Computed values

GaAu6Pd2 (P-1, #2) by DFT-r2SCAN -> Ga quadrupolar coupling constant C_Q (absolute value) 27.0 MHz, highest nuclear quadrupole resonance frequency of gallium 13.9 MHz
Ba2SmReO6 (Fm-3m) by DFT-r2SCAN -> Im ε_inter at ħω = 0.5 eV 0.46, Im ε_inter at ħω = 0.75 eV 0.04, Im ε_inter at ħω = 1 eV 0.06, Im ε_inter at ħω = 1.25 eV 5.6, Im ε_inter at ħω = 1.5 eV 5.7, Im ε_inter at ħω = 2 eV 0.01